Computed values

Calculations on Ni(CH3N(CH3)CH2C(CH3)O)(dmap) adsorbed on Al-terminated NiAl(100) (dmap: 1-dimethylamino-2-propoxide) with rev-vdW-DF2 (remark: close to its periodic image, so may depend on the cell's size) yield a shortest bond from adsorbate Ni to surface Al of 2.31 Å, a shortest bond from adsorbate Ni to surface Ni of 2.67 Å, a shortest bond from adsorbate O to surface Al of 1.79 Å, a shortest bond from adsorbate N to surface Al of 2.24 Å, a shortest bond from adsorbate C to surface Al of 2.15 Å and a longest C-C bond length within the adsorbate of 1.56 Å.
Calculations on B on Si's site next to C on N's site in β-Si3N4 in P63/m (on the N site with 3 Si neighbours at a mean 1.73 Å, net spin 1 μB at charge +1 and 0 μB at charge 0) with r2SCAN meta-GGA (remark: this method missed its lab check) yield a transition level above valence band (+1/0) of 0.59 eV and a transition level below conduction band (+1/0) of 4.40 eV.
With rev-vdW-DF2//r2SCAN+rVV10, we obtain for a neutral Pb atom on Si's site in Si(110) surface covered with adsorbed chlorine (slab model with a 1.25 nm² lateral cell) (remark: r2SCAN+rVV10 missed its lab check; includes the strain of a crowded layer) a segregation energy from the sixth atomic layer to the top atomic layer (negative if favourable) of 0.20 eV, a segregation energy from the sixth atomic layer to the second atomic layer (negative if favourable) of -0.14 eV, a segregation energy from the sixth atomic layer to the third atomic layer (negative if favourable) of -0.08 eV and a segregation energy from the sixth atomic layer to the fourth atomic layer (negative if favourable) of -0.06 eV.
With PBEsol on HSE06 geometries, we obtain for a defect pair of a strontium dopant on a hafnium site and a tantalum dopant on a hafnium site in ferroelectric orthorhombic hafnium dioxide (charge 0, spin 1/2, about C1 symmetry, nucleus: Hf with 7 O at 2.03 to 2.27 Å, 4.0 Å from the atom with the most spin) (remark: this charge is never the stable one; the electron may be partly the host's own) a net spin on the atom (in its Voronoi cell) of 0.009 electrons.
With r2SCAN+rVV10, we obtain for the band of the bend of OH bonded to Si (mixed with the Si-O stretch of OH bonded to Si; motion of the slab's own bonds; 2 modes per cell) at the reacting site after the step O-HfI3* + H → O-HfI2* + HI (earlier: HfI4 binds at O-H and loses I as HI) on hydroxylated α-cristobalite SiO2(101) (single silanols, 4.9 OH/nm²) (computational cell 1.6 nm² in area) (remark: such values missed their lab check in r2SCAN+rVV10; the product may have lower forms) a harmonic wavenumber (intensity-weighted mean) of 915 cm-1.
Calculations on an O vacancy near the interface of amorphous Al2O3 on SnO(001) (1.5 Å into the amorphous Al2O3 from interface 2, at a site bonded to 3 Al) with HSE06+D3(BJ) (remark: one site in one model; one charge is only metastable; a lower structure may be missing; this method missed its lab check; includes rebonding) yield a vertical level above valence band of SnO (charge +2 to +1) of 0.84 eV, a relaxation energy after the vertical transition (charge +2 to +1) of 1.14 eV and a mass-weighted displacement ΔQ between the charge states (+2/+1) of 5.7 amu^½ Å.
Calculations on V_Ge near the GeO2/Ge(001) interface (5.1 Å into the Ge from interface 1, Ge coordination 4) with HISS (remark: one site in one model; a nearby site is lower; a lower state of another sort isn't counted; not converged with the cell's size; the same calculation in HSE06 missed its lab check) yield an effective correlation energy U (charge -3) of 0.29 eV.
Calculations on a Si vacancy near the SiO2/Si0.75Ge0.25(110) interface (Si0.75Ge0.25 strained to Si) (distance into Si0.75Ge0.25 from interface 1: 6.7 Å, first coordination shell of 2 Ge and 2 Si) with HISS (remark: one site in one model; the same calculation in HSE06 missed its lab check) yield a transition level above valence band of Si0.75Ge0.25 (0/-1) of 0.74 eV and a transition level above valence band of Si0.75Ge0.25 (-1/-2) of 1.14 eV.
Calculations on a Zn atom (bonded to 4 O; 2.41 Å from the defect) at two interstitial H from a split H2 (charge 0; as one H on metal and a hydroxyl; the metals nearest to either H are Zn at 1.6 Å, Zn at 2.4 Å, Zn at 2.4 Å, Zn at 2.5 Å and In at 2.6 Å) in amorphous InZnO_x (In/Zn = 1/2) with r2SCAN meta-GGA (remark: such values missed their lab check; a learned potential made the glass) yield a quadrupole coupling C_Q of ⁶⁷Zn of 19.6 MHz and a field-gradient asymmetry η of 0.32.
With PBEsol on r2SCAN geometries, we obtain for an Ag atom inserted into amorphous Ru50Zr50 (optimized from starting points in the largest free-volume pockets, avg. over sites) (remark: the same calculation in r2SCAN missed its lab check; a learned potential made the glass; single hops understate the barrier to diffusion) a barrier of the easiest single hop of 1.12 eV.
With PBEsol on rescaled r2SCAN geometries, we obtain for P bound to the N vacancy in dititanium nitride (Ti2N) in P42/mnm (P in 6-fold Ti coordination) (remark: not checked against measurements; the lowest interstitial has a host atom off its site, which may take a high barrier to reach; in the undisturbed crystal it would dissolve less, bind to vacancies more strongly and perhaps move faster) a binding energy of interstitial P to the vacancy (positive if they attract, without zero-point energy) of 2.02 eV and a binding energy of interstitial P to the vacancy (positive if they attract, with zero-point energy from r2SCAN) of 2.02 eV.
Calculations on an O atom (bonded to 3 In; 2.69 Å from the defect) at an O vacancy holding two H (charge 0; as two H on metals; the missing O was bonded to 3 In; nearest metals In at 1.8 Å, In at 2.3 Å, In at 2.4 Å, In at 3.1 Å and In at 3.3 Å) in amorphous In-Zn oxide (In:Zn = 5:1) with HSE06 on r2SCAN geometries (remark: such values missed their lab check; a learned potential made the glass) yield a quadrupole coupling C_Q of ¹⁷O of 5.00 MHz.